Computed values

| formula | symmetry | case | functional | result | experiment |
|---|---|---|---|---|---|
| rock-salt zirconium nitride(001) | Fm-3m | thickness t = 11.4 Å | optB86b-vdW | work function Φ 2.59 eV | ZrN (Fm-3m): work function 3.9 eV |
| ReFe$_3$ | P6$_3$/mmc | Cd-for-Re substitution (Cd$_\text{Re}$), 25% Cd-doped | rVV10 | DOS within ~0.4 eV of E$_F$ 1.199 states/eV per atom; spin polarisation in the vicinity of the Fermi level -16.13 %; net μ$_{spin}$ per cell 7.802 μB; max. atomic spin moment m$_s$ 1.623 μB | - |